Calculated properties

- 2H-MoS2 [P63/mmc], K on Mo's site: r²SCAN+rVV10 nearest-neighbour K–S distance, charge state 0 2.59 Å, Δr(K) from the lattice site, q = 0 0.60 Å, nearest-neighbour K–S distance, charge state -2 2.66 Å, Δr(K) from the lattice site, q = -2 0.04 Å, nearest-neighbour K–S distance, charge state -3 2.66 Å, Δr(K) from the lattice site, q = -3 0.02 Å